At the HISS level, the •Si≡O3 defect near the SiO2/Si(001) interface (at a depth of 3.1 Å in amorphous SiO2 from interface 1) (remark: one site in one model; the same calculation in HSE06 missed its lab check) shows a (+1/0) charge transition level above the Si VBM of 0.43 eV.

At the HSE06 level, an O vacancy with added H near the interface of Si4O5N2 on Si(001) (0.3 Å into the amorphous Si4O5N2 from interface 1) (remark: one site in one model; this method missed its lab check) shows a (+1/0) charge transition level above the Si VBM of 0.73 eV.

According to TASK, near-interface O vacancy in HfO2/Si(001) (6.5 Å inside amorphous HfO2 from interface 1 between HfO2 and the upper (001) surface of Si, 3-fold Hf-coordinated site) (remark: one site in one model; a lower structure may be missing; the same calculation in HSE06 missed its lab check) has a (+2/+1) charge transition level above the Si VBM of 0.68 eV.

According to HISS, near-interface trivalent silicon (two Si back bonds, one O back bond), HfSiO4 on Si(001) (0.6 Å above the lower Si(001)/HfSiO4 interface, in the Si, interface 2) (remark: one site in one model; one charge is only metastable; a nearby site is lower; a lower state of another sort isn't counted; the same calculation in HSE06 failed its lab check) has a (0/-1) charge transition level above the Si VBM of 1.45 eV.